DFT results

Calculations on an O vacancy near the interface of amorphous Al2O3 on bixbyite In2O3(001) (2.4 Å into the bixbyite In2O3 from interface 1, at a site bonded to 4 In) with TASK (remark: one site in one model; a metastable level in HSE06; the same calculation in HSE06 missed its lab check) yield a transition level above valence band of bixbyite In2O3 (+2/+1) of 2.44 eV and a transition level above valence band of bixbyite In2O3 (+1/0) of 1.70 eV.